Calculated properties

| crystal | symmetry | system | theory | result | observed |
|---|---|---|---|---|---|
| PtAlSn | F-43m, cubic | - | PET-OMAD-S (machine-learned potential) | E_form -0.7 eV atom⁻¹ | - |
| CoPt3 | Pm-3m, cubic | - | v2-sregTM | density of states N(E) averaged over approximately EF ± 0.4 eV 1.368 states/eV per atom; near-EF spin polarization -49.78 %; highest spin moment of any atom 2.090 Bohr magnetons | ordered moment 1.64 μB (L1_2 ordered, for Co, bulk, chemically ordered, polarized neutron scattering) |
| HfRuCoAl | F-43m | - | PBEsol+DMFT | largest long-lived d-shell local moment in the paramagnetic state 0.059 Bohr magnetons; maximum instantaneous local moment of a d shell 1.404 Bohr magnetons; quasiparticle mass enhancement 1/Z 1.242 | - |
| AuAlI4 | I-4 | - | DFT (r2SCAN) | E_form -0.7 eV atom⁻¹ | - |
| SrNiCuAl | R3m, rhombohedral | - | DFT (r2SCAN) | E_form -0.3 eV atom⁻¹ | - |
| ordered GaP0.25As0.5Sb0.25 | P-4m2, tetragonal | - | optB88-vdW | average volume per atom 24 A^3/atom | - |
| ordered Hf0.5Ti0.5O3 | Pm, monoclinic | - | AK13 | mean electronic dielectric constant ε∞ 4.180; polarization-averaged long-wavelength refractive index 2.044 | - |
| SrSe2 | C2/c | - | hybrid DFT (HSE06) | average volume per atom 29 A^3/atom | - |
| BaNi2P2 | I4/mmm, tetragonal | ε_biax = +3.6% in the (001) plane | DFT (r2SCAN) | average volume per atom 19 A^3/atom | - |
| Au4In7Pd | P-43m, cubic | - | OFR2 | average volume per atom 22 A^3/atom | - |
| ordered Hf0.5Zr1.5Pd | P4mm, tetragonal | - | WC | density of states N(E) averaged over approximately EF ± 0.2 eV 0.727 states/eV per atom | - |
| CsSrBr3 | Pnma | - | DFT (r2SCAN) | computed Eg 5.1 eV | - |